DFT results

Compound; Space group; Case; Functional; Remark; Result
alpha-quartz O2Si; -; defect pair of a Ga atom occupying a Si lattice site and a Ge atom occupying a Si lattice site; HSE06; -; total magnetic moment in charge state 0 1 μB
baddeleyite (O2Zr); -; defect pair of a F atom occupying an O lattice site and a N atom occupying an O lattice site; HSE06; F_O–N_O(+5) may not be converged; total magnetic moment in charge state +5 1 μB
alpha-Al2O3; -; defect pair of a Si atom occupying an Al lattice site and a Zn atom occupying an Al lattice site; HSE06; "some electrons of Si_Al–Zn_Al(-4) may be the host's own; Si_Al–Zn_Al(-4) may not be converged"; total magnetic moment in charge state -4 0 μB
monoclinic HfO2; P21/c; N on O's site next to Ta on Hf's site; HSE06; the host may rearrange around N_O–Ta_Hf(+5); total magnetic moment in charge state +5 1 μB